First-principles data

Formula	Symmetry	System	Functional	Remark	Result
A15 Nb3Ir	-	hafnium at the iridium position (Hf_Ir), 1 in 8	r2SCAN	-	N(E) within ~0.4 eV of EF 0.729 states/eV per atom
Ca4Mg	I4/m, no. 87	neutral magnesium vacancy (V_Mg), 25-atom cell	r²SCAN+D3(BJ)-ATM	-	N(E) within ~0.4 eV of EF 1.074 states/eV per atom
Ni6CuGe	P-6m2, no. 187	platinum at the nickel position (Pt_Ni) (site 1 of 2), 1 in 18	HSE06	doubtful: it includes the strain energy of another functional's geometry	substitutional energy -1.25 eV
TiNb5Ni9	Cm, no. 8	-	PET-OMat-S (machine-learned potential)	-	V/N 13.6 Å3/atom